Q: What does PBE give for Ag3AuIn4N4I4 in C2?
A: The enthalpy of mixing ΔH_mix from the I212121 end members AgInNI and AuInNI is -2.961 meV atom⁻¹.